DFT results

[r²SCAN] TiMo [#74]: Ti 3d PDOS at EF (states/eV/Ti atom) = 1.07, Mo 4d PDOS at EF (states/eV/Mo atom) = 0.84